First-principles data

compound	system	functional	remark	increase in s-electron count within the atomic sphere relative to the same atom without the defect
InGaZnO₄ (amorphous, low density, 5.53 g/cm³)	In atom (with a share of the trapped electrons; neighbours O at 2.11 and 2.26 Å; nearest metal Ga at 2.91 Å; 2.31 Å from the defect) at an O vacancy holding one H (charge -1; as H on metal; the missing O was bonded to 1 In, 1 Ga and 2 Zn; nearest metals Zn at 1.9 Å, Ga at 1.9 Å, In at 2.3 Å, Zn at 2.4 Å and Ga at 3.5 Å)	r2SCAN	a learned potential made the glass; it may ionize in a larger cell; metals trap two of the electrons, and in HSE06 such forms are almost never as stable as charge +1	0.36